Li2Pt3P in P4332, No. 212 | RPBE (remark: −0.27 eV on another face) | adsorption energy of H less that of OH by RPBE 0.10 eV